compound & symmetry & method & ΔH$_{f}$ [eV per atom] \\
\hline
Mg$_{2}$Zn$_{2}$SnPbO$_{8}$ & C2/m & DFT-HSE06 & -1.77 \\